Simulation summary

Task: estimate the LAK on r2SCAN geometries result for an In atom (bonded to 6 O; 3.72 Å from the defect) at interstitial H (charge +1; as a hydroxyl; nearest metals In at 2.6 Å, In at 2.6 Å, Ga at 2.8 Å, In at 2.8 Å and In at 3.2 Å) in amorphous In-Ga oxide (In:Ga = 3:1) (remark: such values missed their lab check, which had only other elements; a learned potential made the glass; includes a lasting rearrangement of the glass; the sign means little, as η is near 1).
Answer: ¹¹⁵In quadrupolar coupling constant C_Q 110 MHz